DFT results

Task: estimate the r2SCAN result for zinc hydroxide [Pmn2_1].
Answer: calculated density 3.81 g/cm³, E_compound − E_competing phases 41 meV/atom and cohesive energy 3.61 eV atom⁻¹
In experiments on Zn(OH)2 (ε, P212121), the density is 3.053 g/cm³.

Task: estimate the r2SCAN result for Te2SO7 [Pmn2_1].
Answer: ΔEf -1.18 eV atom⁻¹

Task: estimate the r2SCAN+rVV10 result for CaAgUCl6 [P-3].
Answer: net magnetization 0.33 μB/atom

Q: What does r2SCAN+rVV10, fully quasi-harmonic give for CuMgScS3 [R3m]?
A: The direction-averaged CLTE at room temperature (full QHA with r2SCAN) is 14.2 ×10⁻⁶ K⁻¹.

Task: estimate the r2SCAN+rVV10 result for CuBe3S4 [R3m].
Answer: volume per atom 15.0 Å³ per atom

Task: estimate the PBE result for Sr3BrCl2F3 [C2/m].
Answer: volume per atom 21.2 Å³ per atom

Task: estimate the r2SCAN result for Li2CuCrO4 [Imma].
Answer: net magnetization 0.12 μB/atom

Task: estimate the r2SCAN result for Na2Mo5O16 [Fmm2].
Answer: net magnetization 0.00 μB/atom

Task: estimate the HSE06 result for CuAuI2 [Cmme].
Answer: calculated minimum direct band gap 2.59 eV

Q: What does r2SCAN+rVV10 give for LiAl(CN2)2 [C2/m]?
A: The net magnetization is 0.00 μB/atom.

Q: What does r2SCAN give for CaMg3Se4 [P3m1]?
A: The volume per atom is 26.7 Å³ per atom.

Q: What does r2SCAN give for NbSn13 [P2/m] (remark: the magnetic order is undecided)?
A: The net magnetization is 0.03 μB/atom.